Task: estimate the MACE-MPA-0 (machine-learned potential) result for Ge2BiSb3Te8 (Pm, no. 6) (remark: doubtful: it includes the strain energy of another functional's geometry).
Answer: energy of mixing from GeBi2Te4 and GeSb2Te4 in the R-3m structure 1.517 meV/atom